At the r²SCAN+rVV10 level, the (101) surface of monoclinic (P21/c) ZrO2 (with water at a chemical potential of -1.5 eV from a free molecule's energy at 0 K, lowest termination found) (remark: not checked against measurements) shows a surface energy of 1.94 J/m² and a water coverage of 0 H2O per nm².

According to r²SCAN+rVV10, the surface of monoclinic P21/c HfO2 cut parallel to the (-111) plane (bare, lowest termination found) (remark: not checked against measurements) has a surface energy of 1.50 J/m².

At the r²SCAN+rVV10 level, the o-Hf0.5Zr0.5O2(101) surface (polar Pca21 phase) (polar axis c, with water at a chemical potential of -1.0 eV from a free molecule's energy at 0 K, lowest termination found, mean of both sides, with H⁺ taken off on the polarization's positive face and H⁺ added on its negative one) (remark: this method missed its lab check) shows a surface energy of 1.22 J/m².